Computed values

Q: What does TASK on r²SCAN geometries give for GaP (F-43m) with Si on 6.25% of the P sites (1.5×10²¹ cm⁻³) (periodic array of neutral dopants, at the undoped r2SCAN lattice, no spin-orbit coupling) (remark: not checked against measurements)?
A: The Fermi level below the valence band edge is 0.300 eV and the Fermi level below the conduction band edge is 2.448 eV.

Q: What does DFT (r2SCAN) give for F-43m GaP with [Ge_P] = 1.5×10²¹ cm⁻³ (6.25% of P sites) (neutral dopants arranged periodically, fixed undoped r2SCAN cell, without spin-orbit interaction) (remark: not checked against measurements)?
A: The Fermi level below the valence band edge (undoped host with as many holes in jellium) is 0.333 eV.

Q: What does LAK on r²SCAN geometries give for GaAlAs2 (P-4m2) with Mg on 3.12% of the Al sites (3.4×10²⁰ cm⁻³) (ordered alloy, periodic array of neutral dopants, at the undoped r2SCAN lattice, no spin-orbit coupling) (remark: not checked against measurements)?
A: The Fermi level below the valence band edge (undoped host with as many holes in rigid bands) is 0.120 eV and the density of states at the Fermi level (undoped host with as many holes in rigid bands) is 4.6e+21 per eV per cm³.

Q: What does r²SCAN on r²SCAN+rVV10 geometries give for 2H-MoS2 (space group P63/mmc) with V replacing 3.12% of the Mo atoms (5.8×10²⁰ cm⁻³) (layered bulk, periodic dopants (q = 0), undoped r2SCAN+rVV10 cell, w/o SOC) (remark: not checked against measurements)?
A: The Fermi level below the valence band edge is 0.290 eV and the Fermi level below the conduction band edge is 1.282 eV.

Task: estimate the TASK on r²SCAN geometries result for Fd-3m Ge with [Mg_Ge] = 1.4×10²¹ cm⁻³ (3.12% of lattice sites) (neutral dopants arranged periodically, fixed undoped r2SCAN cell, without spin-orbit interaction, E_c evaluated at L) (remark: not checked against measurements).
Answer: Fermi level below the valence band edge (undoped host with as many holes in jellium) 0.791 eV

Q: What does DFT (r2SCAN) give for Na-doped ZnSe (F-43m, 6.9×10²⁰ cm⁻³, 3.12% of Zn sites substituted) (neutral dopants arranged periodically, fixed undoped r2SCAN cell, without spin-orbit interaction) (remark: not checked against measurements)?
A: The Fermi level below the valence band edge is 0.124 eV and the Fermi level below the conduction band edge is 2.005 eV.

Q: What does TASK on r²SCAN geometries give for F-43m BAs with [Cd_B] = 1.1×10²¹ cm⁻³ (3.12% of B sites) (neutral dopants arranged periodically, fixed undoped r2SCAN cell, without spin-orbit interaction) (remark: not checked against measurements)?
A: The Fermi level below the valence band edge (undoped host with as many holes in rigid bands) is 0.440 eV and the density of states at the Fermi level (undoped host with as many holes in rigid bands) is 4.2e+21 per eV per cm³.

Q: What does HSE06 on r²SCAN geometries give for InSb (F-43m) with Mg on 3.12% of the In sites (4.5×10²⁰ cm⁻³) (periodic array of neutral dopants, at the undoped r2SCAN+rVV10 lattice, no spin-orbit coupling) (remark: not checked against measurements)?
A: The Fermi level below the valence band edge (undoped host with as many holes in jellium) is 0.205 eV.

Task: estimate the DFT (r2SCAN) result for Hg-doped InSb (F-43m, 4.5×10²⁰ cm⁻³, 3.12% of In sites substituted) (regular array of uncharged dopant atoms, r2SCAN+rVV10-optimized cell of the undoped host, spin-orbit effects omitted) (remark: not checked against measurements).
Answer: Fermi level below the valence band edge (undoped host with as many holes in jellium) 0.199 eV